HSE06 predicts that rhombohedral MgIrF6 (space group R-3) has a formation energy of -2.40 eV per atom.
r²SCAN+rVV10 predicts that trigonal PbSi9C2 (space group P3m1) has a formation energy of 0.72 eV per atom.